With HSE, we obtain for Pd5HgAs (space group #123) (r2SCAN structure) a ballistic conductance per unit area across the (001) plane of 0.537 ×10¹⁵ S/m², a ballistic conductance per unit area across the (100) plane of 0.483 ×10¹⁵ S/m², a ballistic conductance per unit area across the (110) plane of 0.533 ×10¹⁵ S/m², a ballistic conductance per unit area across the (101) plane of 0.517 ×10¹⁵ S/m² and a ballistic conductance per unit area across the (111) plane of 0.531 ×10¹⁵ S/m².

Calculations on tetragonal V5Si3 (r2SCAN structure) with GGA-PBEsol yield a ballistic conductance per unit area across the (001) plane of 0.277 ×10¹⁵ S/m², a ballistic conductance per unit area across the (100) plane of 0.304 ×10¹⁵ S/m², a ballistic conductance per unit area across the (110) plane of 0.317 ×10¹⁵ S/m², a ballistic conductance per unit area across the (101) plane of 0.297 ×10¹⁵ S/m² and a ballistic conductance per unit area across the (111) plane of 0.304 ×10¹⁵ S/m².

Calculations on hexagonal ReB2 (space group P63/mmc) (r2SCAN structure) with GGA-PBEsol yield a ballistic conductance per unit area across the (0001) plane of 0.907 ×10¹⁵ S/m², a ballistic conductance per unit area across the (10-10) plane of 0.473 ×10¹⁵ S/m², a ballistic conductance per unit area across the (11-20) plane of 0.465 ×10¹⁵ S/m² and a ballistic conductance per unit area across the (10-11) plane of 0.585 ×10¹⁵ S/m².

With r²SCAN+SOC, we obtain for SrNiGe (space group #62) (r2SCAN structure, axes b < a < c) a ballistic conductance per unit area across the (001) plane of 0.284 ×10¹⁵ S/m², a ballistic conductance per unit area across the (100) plane of 0.194 ×10¹⁵ S/m², a ballistic conductance per unit area across the (010) plane of 0.319 ×10¹⁵ S/m², a ballistic conductance per unit area across the (110) plane of 0.301 ×10¹⁵ S/m², a ballistic conductance per unit area across the (101) plane of 0.197 ×10¹⁵ S/m² and a ballistic conductance per unit area across the (011) plane of 0.342 ×10¹⁵ S/m².

Calculations on HfNi4P2 (space group P42/mnm) (r2SCAN structure) with HSE yield a ballistic conductance per unit area across the (001) plane of 0.620 ×10¹⁵ S/m², a ballistic conductance per unit area across the (100) plane of 0.615 ×10¹⁵ S/m², a ballistic conductance per unit area across the (110) plane of 0.653 ×10¹⁵ S/m², a ballistic conductance per unit area across the (101) plane of 0.635 ×10¹⁵ S/m² and a ballistic conductance per unit area across the (111) plane of 0.641 ×10¹⁵ S/m².

With r²SCAN+SOC, we obtain for Li2MgTl (space group Fm-3m) (r2SCAN structure) a ballistic conductance per unit area across the (001) plane of 0.580 ×10¹⁵ S/m², a ballistic conductance per unit area across the (110) plane of 0.604 ×10¹⁵ S/m² and a ballistic conductance per unit area across the (111) plane of 0.620 ×10¹⁵ S/m².

With GGA-PBEsol, we obtain for Bi2Ir2O7 (space group #227) (r2SCAN structure) a ballistic conductance per unit area across the (001) plane of 0.329 ×10¹⁵ S/m², a ballistic conductance per unit area across the (110) plane of 0.334 ×10¹⁵ S/m² and a ballistic conductance per unit area across the (111) plane of 0.314 ×10¹⁵ S/m².

Calculations on Mg2Ni3Si Laves phase with LAK (remark: not checked against measurements) yield a ballistic conductance per unit area across the (0001) plane of 0.686 ×10¹⁵ S/m², a ballistic conductance per unit area across the (10-10) plane of 0.347 ×10¹⁵ S/m², a ballistic conductance per unit area across the (11-20) plane of 0.339 ×10¹⁵ S/m², a ballistic conductance per unit area across the (10-11) plane of 0.365 ×10¹⁵ S/m² and an orientation-averaged ballistic conductance per unit area of 0.468 ×10¹⁵ S/m².

With GGA-PBEsol, we obtain for η-Nb3Ni2Si (r2SCAN structure) a ballistic conductance per unit area across the (001) plane of 0.293 ×10¹⁵ S/m², a ballistic conductance per unit area across the (110) plane of 0.295 ×10¹⁵ S/m² and a ballistic conductance per unit area across the (111) plane of 0.298 ×10¹⁵ S/m².

With GGA-PBEsol, we obtain for Pd2Ga (space group #62) (r2SCAN structure, axes b < a < c) a ballistic conductance per unit area across the (001) plane of 0.626 ×10¹⁵ S/m², a ballistic conductance per unit area across the (100) plane of 0.411 ×10¹⁵ S/m², a ballistic conductance per unit area across the (010) plane of 0.600 ×10¹⁵ S/m², a ballistic conductance per unit area across the (110) plane of 0.545 ×10¹⁵ S/m², a ballistic conductance per unit area across the (101) plane of 0.502 ×10¹⁵ S/m² and a ballistic conductance per unit area across the (011) plane of 0.635 ×10¹⁵ S/m².

With LAK, we obtain for Heusler YPd2In (r2SCAN structure) (remark: the lattice has imaginary phonons at 295 K in one or more functionals) a ballistic conductance per unit area across the (001) plane of 0.667 ×10¹⁵ S/m², a ballistic conductance per unit area across the (110) plane of 0.713 ×10¹⁵ S/m² and a ballistic conductance per unit area across the (111) plane of 0.754 ×10¹⁵ S/m².

Calculations on La2Sn5 (space group #65) (r2SCAN structure, axes a < c < b) with r²SCAN yield a ballistic conductance per unit area across the (001) plane of 0.303 ×10¹⁵ S/m², a ballistic conductance per unit area across the (100) plane of 0.326 ×10¹⁵ S/m², a ballistic conductance per unit area across the (010) plane of 0.195 ×10¹⁵ S/m², a ballistic conductance per unit area across the (110) plane of 0.325 ×10¹⁵ S/m², a ballistic conductance per unit area across the (101) plane of 0.302 ×10¹⁵ S/m² and a ballistic conductance per unit area across the (011) plane of 0.302 ×10¹⁵ S/m².

With HSE, we obtain for MgGa (space group #88) (r2SCAN structure) a ballistic conductance per unit area across the (001) plane of 0.366 ×10¹⁵ S/m², a ballistic conductance per unit area across the (100) plane of 0.494 ×10¹⁵ S/m², a ballistic conductance per unit area across the (110) plane of 0.492 ×10¹⁵ S/m², a ballistic conductance per unit area across the (101) plane of 0.387 ×10¹⁵ S/m² and a ballistic conductance per unit area across the (111) plane of 0.400 ×10¹⁵ S/m².

Calculations on NbReSi (space group #46) (r2SCAN structure, axes c < a < b) with GGA-PBEsol yield a ballistic conductance per unit area across the (111) plane of 0.230 ×10¹⁵ S/m².

With HSE, we obtain for IrO2 (space group P42/mnm) (remark: not checked against measurements; this method has a lower state, which isn't used) a ballistic conductance per unit area across the (001) plane of 0.485 ×10¹⁵ S/m², a ballistic conductance per unit area across the (100) plane of 0.688 ×10¹⁵ S/m², a ballistic conductance per unit area across the (110) plane of 0.653 ×10¹⁵ S/m², a ballistic conductance per unit area across the (101) plane of 0.555 ×10¹⁵ S/m², a ballistic conductance per unit area across the (111) plane of 0.594 ×10¹⁵ S/m² and an orientation-averaged ballistic conductance per unit area of 0.618 ×10¹⁵ S/m².

Calculations on CdMo6S8 (space group R-3) (r2SCAN structure) with r²SCAN yield a ballistic conductance per unit area across the (0001) plane of 0.245 ×10¹⁵ S/m², a ballistic conductance per unit area across the (10-10) plane of 0.224 ×10¹⁵ S/m², a ballistic conductance per unit area across the (11-20) plane of 0.223 ×10¹⁵ S/m² and a ballistic conductance per unit area across the (10-11) plane of 0.244 ×10¹⁵ S/m².

Calculations on CaIr2Ge2 (space group #139) (r2SCAN structure) with HSE yield a ballistic conductance per unit area across the (001) plane of 0.478 ×10¹⁵ S/m², a ballistic conductance per unit area across the (100) plane of 0.355 ×10¹⁵ S/m², a ballistic conductance per unit area across the (110) plane of 0.339 ×10¹⁵ S/m², a ballistic conductance per unit area across the (101) plane of 0.376 ×10¹⁵ S/m² and a ballistic conductance per unit area across the (111) plane of 0.350 ×10¹⁵ S/m².

With r²SCAN+SOC, we obtain for LuTe3 (space group #63) (r2SCAN structure, axes a < c < b) (remark: without dispersion, so weakly bound layers or chains may lie too far apart) a ballistic conductance per unit area across the (001) plane of 0.488 ×10¹⁵ S/m², a ballistic conductance per unit area across the (100) plane of 0.488 ×10¹⁵ S/m², a ballistic conductance per unit area across the (010) plane of 0.0164 ×10¹⁵ S/m², a ballistic conductance per unit area across the (110) plane of 0.482 ×10¹⁵ S/m², a ballistic conductance per unit area across the (101) plane of 0.410 ×10¹⁵ S/m² and a ballistic conductance per unit area across the (011) plane of 0.481 ×10¹⁵ S/m².

With GGA-PBEsol, we obtain for HfCo2Si2 (space group I4/mmm) (r2SCAN structure) a ballistic conductance per unit area across the (001) plane of 0.778 ×10¹⁵ S/m², a ballistic conductance per unit area across the (100) plane of 0.521 ×10¹⁵ S/m², a ballistic conductance per unit area across the (110) plane of 0.502 ×10¹⁵ S/m², a ballistic conductance per unit area across the (101) plane of 0.559 ×10¹⁵ S/m² and a ballistic conductance per unit area across the (111) plane of 0.530 ×10¹⁵ S/m².

Calculations on Pd13Tl9 (space group #164) (r2SCAN structure) with GGA-PBEsol yield a ballistic conductance per unit area across the (0001) plane of 0.300 ×10¹⁵ S/m², a ballistic conductance per unit area across the (10-10) plane of 0.303 ×10¹⁵ S/m², a ballistic conductance per unit area across the (11-20) plane of 0.299 ×10¹⁵ S/m² and a ballistic conductance per unit area across the (10-11) plane of 0.307 ×10¹⁵ S/m².

With r²SCAN+SOC, we obtain for L10 PdCd (r2SCAN structure) a ballistic conductance per unit area across the (001) plane of 0.814 ×10¹⁵ S/m², a ballistic conductance per unit area across the (100) plane of 0.604 ×10¹⁵ S/m², a ballistic conductance per unit area across the (110) plane of 0.515 ×10¹⁵ S/m², a ballistic conductance per unit area across the (101) plane of 0.633 ×10¹⁵ S/m² and a ballistic conductance per unit area across the (111) plane of 0.611 ×10¹⁵ S/m².

With LAK, we obtain for AgSbTe2 (space group #166) (r2SCAN structure) (remark: without dispersion, so weakly bound layers or chains may lie too far apart; the lattice has imaginary phonons at 295 K in one or more functionals) a ballistic conductance per unit area across the (0001) plane of 0.163 ×10¹⁵ S/m², a ballistic conductance per unit area across the (10-10) plane of 0.165 ×10¹⁵ S/m², a ballistic conductance per unit area across the (11-20) plane of 0.163 ×10¹⁵ S/m² and a ballistic conductance per unit area across the (10-11) plane of 0.162 ×10¹⁵ S/m².

Calculations on Na2PdH2 (space group #139) (r2SCAN structure) with r²SCAN+SOC yield a ballistic conductance per unit area across the (001) plane of 0.0246 ×10¹⁵ S/m², a ballistic conductance per unit area across the (100) plane of 0.112 ×10¹⁵ S/m², a ballistic conductance per unit area across the (110) plane of 0.117 ×10¹⁵ S/m², a ballistic conductance per unit area across the (101) plane of 0.107 ×10¹⁵ S/m² and a ballistic conductance per unit area across the (111) plane of 0.115 ×10¹⁵ S/m².

With r²SCAN+SOC, we obtain for MnP-type IrSi (space group #62) (remark: not checked against measurements; the lattice has imaginary phonons at 295 K in one or more functionals) a ballistic conductance per unit area across the (001) plane of 0.304 ×10¹⁵ S/m², a ballistic conductance per unit area across the (100) plane of 0.187 ×10¹⁵ S/m², a ballistic conductance per unit area across the (010) plane of 0.680 ×10¹⁵ S/m², a ballistic conductance per unit area across the (110) plane of 0.592 ×10¹⁵ S/m², a ballistic conductance per unit area across the (101) plane of 0.242 ×10¹⁵ S/m² and a ballistic conductance per unit area across the (011) plane of 0.629 ×10¹⁵ S/m².